{"compound": "diffusion of F interstitials along the Σ5 (310) symmetric tilt boundary with [001] tilt axis in CsCl-type NiAl", "method": "GGA-PBEsol", "remark": "not checked against measurements", "segregation energy of the defect from the NiAl lattice interior (negative = trapped at the boundary) [eV]": -2.17}